Simulation summary

Ca2Rh3Pd [R-3m]; PET-OMat-S (machine-learned potential); bulk modulus: 116 GPa
Y₃RhAl₃Ge₂ [P6̄2m, No. 189]; GAM; volume: 19.4 Å^3/atom